Computed values

Q: What does DFT (r2SCAN) give for barium nickel oxide (Ba2Ni2O5) (space group I41/amd)?
A: The maximum magnetic moment on an individual atom is 0.53 Bohr magnetons, the magnetization is 0.00 T and the lowest energy among non-FM spin configurations, referenced to FM is -46 meV per magnetic atom.

Q: What does r2SCAN+U give for VMoF7 (space group Imma)?
A: The maximum magnetic moment on an individual atom is 1.55 Bohr magnetons, the magnetization is 0.33 T and the lowest energy among non-FM spin configurations, referenced to FM is 1 meV per magnetic atom.

Q: What does DFT (r2SCAN) give for manganese rhodium nitride (Mn3RhN) (space group Amm2)?
A: The maximum magnetic moment on an individual atom is 3.91 Bohr magnetons, the magnetization is 0.00 T and the magnitude of the spin polarization at the Fermi level is 0.00 %.

Task: estimate the DFT (r2SCAN) result for chromium gallium germanide (CrGa4Ge) (space group C2/m).
Answer: maximum magnetic moment on an individual atom 2.04 Bohr magnetons, magnetization 0.00 T, magnitude of the spin polarization at the Fermi level 0.00 % and lowest energy among non-FM spin configurations, referenced to FM -16 meV per magnetic atom

Q: What does DFT (r2SCAN) give for MgPdF5 (space group Cm)?
A: The maximum magnetic moment on an individual atom is 0.44 Bohr magnetons and the magnetization is 0.00 T.

Task: estimate the DFT (r2SCAN) result for Fe6NiRh4Ga (space group I-4m2).
Answer: maximum magnetic moment on an individual atom 3.41 Bohr magnetons, magnetization 1.70 T, magnitude of the spin polarization at the Fermi level 49 % and lowest energy among non-FM spin configurations, referenced to FM 51 meV per magnetic atom

Q: What does DFT (r2SCAN) give for LiGd4H3Br8 (space group Pm)?
A: The maximum magnetic moment on an individual atom is 6.92 Bohr magnetons, the magnetization is 0.00 T and the lowest energy among non-FM spin configurations, referenced to FM is -23 meV per magnetic atom.

Q: What does DFT (r2SCAN) give for YCoHfN3 (space group C2/m) (remark: the magnetic order is undecided)?
A: The maximum magnetic moment on an individual atom is 0.94 Bohr magnetons, the magnetization is 0.18 T, the magnitude of the spin polarization at the Fermi level is 75 % and the lowest energy among non-FM spin configurations, referenced to FM is 0.0 meV per magnetic atom.

Task: estimate the r2SCAN+rVV10 result for manganese rhodium sulfide (Mn2Rh2S5) (space group Cmcm).
Answer: maximum magnetic moment on an individual atom 4.22 Bohr magnetons, magnetization 0.00 T and lowest energy among non-FM spin configurations, referenced to FM -59 meV per magnetic atom

Q: What does DFT (r2SCAN) give for the Sc-Ti-Al compound Sc2TiAl (space group Cmcm) (remark: the magnetic order is undecided)?
A: The maximum magnetic moment on an individual atom is 1.31 Bohr magnetons, the magnetization is 0.36 T, the magnitude of the spin polarization at the Fermi level is 23 % and the lowest energy among non-FM spin configurations, referenced to FM is 1 meV per magnetic atom.

Q: What does DFT (r2SCAN) give for the Zr-Mn-Pd compound ZrMnPd6 (space group P4/mmm) (remark: the magnetic order is undecided)?
A: The maximum magnetic moment on an individual atom is 4.26 Bohr magnetons, the magnetization is 0.00 T, the magnitude of the spin polarization at the Fermi level is 0.00 % and the lowest energy among non-FM spin configurations, referenced to FM is -2 meV per magnetic atom.

Task: estimate the DFT (r2SCAN) result for TaFePt2 (space group I4/mmm).
Answer: maximum magnetic moment on an individual atom 2.90 Bohr magnetons, magnetization 0.51 T, magnitude of the spin polarization at the Fermi level 43 % and lowest energy among non-FM spin configurations, referenced to FM 132.4 meV per magnetic atom

Q: What does DFT (r2SCAN) give for the Sr-W-Ni compound SrW2Ni (space group I4/mmm)?
A: The maximum magnetic moment on an individual atom is 0.32 Bohr magnetons, the magnetization is 0.00 T, the magnitude of the spin polarization at the Fermi level is 0.00 % and the lowest energy among non-FM spin configurations, referenced to FM is -5 meV per magnetic atom.

Task: estimate the DFT (r2SCAN) result for yttrium ruthenium vanadium oxide (YRuVO6) (space group Cccm).
Answer: maximum magnetic moment on an individual atom 1.04 Bohr magnetons, magnetization 0.12 T, magnitude of the spin polarization at the Fermi level 41 % and lowest energy among non-FM spin configurations, referenced to FM 174 meV per magnetic atom

Task: estimate the r2SCAN+U+rVV10 result for NiIrCl5 (space group P-3).
Answer: maximum magnetic moment on an individual atom 1.67 Bohr magnetons, magnetization 0.00 T and lowest energy among non-FM spin configurations, referenced to FM -1 meV per magnetic atom

Task: estimate the DFT (r2SCAN) result for copper vanadium oxide (Cu2VO5) (space group C2/c).
Answer: maximum magnetic moment on an individual atom 0.55 Bohr magnetons, magnetization 0.00 T and lowest energy among non-FM spin configurations, referenced to FM -41 meV per magnetic atom

Q: What does r2SCAN+rVV10 give for GeIrF8 (space group C2) (remark: the magnetic order is undecided)?
A: The maximum magnetic moment on an individual atom is 0.44 Bohr magnetons, the magnetization is 0.00 T and the lowest energy among non-FM spin configurations, referenced to FM is 0.0 meV per magnetic atom.

Q: What does r2SCAN+U give for HfTi4V6O16 (space group R-3m)?
A: The maximum magnetic moment on an individual atom is 2.04 Bohr magnetons, the magnetization is 0.00 T and the lowest energy among non-FM spin configurations, referenced to FM is -93.4 meV per magnetic atom.

Task: estimate the DFT (r2SCAN) result for Ti3Fe2N2 (space group I4/mmm).
Answer: maximum magnetic moment on an individual atom 1.63 Bohr magnetons, magnetization 0.00 T and magnitude of the spin polarization at the Fermi level 0.00 %

Q: What does r2SCAN+U give for gallium vanadium oxide (GaV2O4) (space group I41md)?
A: The maximum magnetic moment on an individual atom is 1.82 Bohr magnetons, the magnetization is 0.00 T and the lowest energy among non-FM spin configurations, referenced to FM is -165 meV per magnetic atom.

Q: What does DFT (r2SCAN) give for the Co-Rh-Pt compound Co4RhPt (space group C2)?
A: The maximum magnetic moment on an individual atom is 2.08 Bohr magnetons, the magnetization is 1.43 T, the magnitude of the spin polarization at the Fermi level is 66 % and the lowest energy among non-FM spin configurations, referenced to FM is 156 meV per magnetic atom.

Q: What does r2SCAN+rVV10 give for lanthanum iron telluride (La2FeTe4) (space group P-1)?
A: The maximum magnetic moment on an individual atom is 3.30 Bohr magnetons, the magnetization is 0.00 T and the lowest energy among non-FM spin configurations, referenced to FM is -14 meV per magnetic atom.

Q: What does r2SCAN+U give for zinc nickel oxide (ZnNi3O4) (space group P63/mmc)?
A: The maximum magnetic moment on an individual atom is 1.66 Bohr magnetons, the magnetization is 0.00 T and the lowest energy among non-FM spin configurations, referenced to FM is -61 meV per magnetic atom.

Task: estimate the DFT (r2SCAN) result for the Ni-Pd-Cu compound Ni3Pd4Cu (space group R-3m).
Answer: maximum magnetic moment on an individual atom 0.98 Bohr magnetons, magnetization 0.38 T, magnitude of the spin polarization at the Fermi level 57 % and lowest energy among non-FM spin configurations, referenced to FM 60.9 meV per magnetic atom